Compound, System, Theory, Remark, Anion vertical detachment energy [eV]
gaseous VEt3(OH), name: triethyl(hydroxo)vanadium, B2GP-PLYP-D3(BJ)//ωB97X-D3(BJ), not checked against measurements; spin-contaminated, 1.72
gaseous Ru(CO)(tBu-dad), "name: carbonyl(1,4-di-tert-butyl-1,4-diazabutadiene)ruthenium", B2GP-PLYP-D3(BJ)//ωB97X-D3(BJ), not checked against measurements, 1.58
gaseous AlMe2(Me-amd), "name: (N,N'-dimethylacetamidinato)dimethylaluminium", CCSD(T)//ωB97X-D3(BJ), not checked against measurements; the ion is at best metastable, 0.41